As2Te5 (C2/m) by LDA => density of states within about 0.2 eV of the Fermi level 0.118 states/eV per atom
triuranium silicide (I4/mcm), (100) plane strained biaxially by +0.8% by r2SCAN => density of states within about 0.2 eV of the Fermi level 1.877 states/eV per atom, energy relative to the unstrained cell 2.320 meV/atom, mean in-plane stress, positive in tension 2.377 GPa